First-principles data

decomposition CH3NH2* → CH3* + NH2* on CuAl(001) in its η2 phase (Al/Cu-terminated, axes b < c < a) by rev-vdW-DF2 -> d_TS(C-N), breaking bond 2.15 Å, TS imaginary mode frequency with a frozen slab (absolute value) 572 cm-1, net atomic Bader charges summed over the adsorbate in the transition state -0.62 e, zero-point vibrational energy correction to the forward reaction barrier -0.18 eV
surface reaction CNH_ads → NH_ads + C_ads at the Al-terminated (100) surface of NiAl by rev-vdW-DF2 -> d_TS(C-N), breaking bond 2.26 Å, TS imaginary mode frequency with a frozen slab (absolute value) 235 cm-1, net atomic Bader charges summed over the adsorbate in the transition state -3.36 e, zero-point vibrational energy correction to the forward reaction barrier -0.08 eV
cleavage of HCN* into CH* and N* on the Al/Cu-terminated (101) surface of θ-phase CuAl2 by rev-vdW-DF2 (remark: the surface itself rearranges) -> d_TS(C-N), breaking bond 2.07 Å, TS imaginary mode frequency with a frozen slab (absolute value) 257 cm-1, net atomic Bader charges summed over the adsorbate in the transition state -3.22 e, zero-point vibrational energy correction to the forward reaction barrier -0.06 eV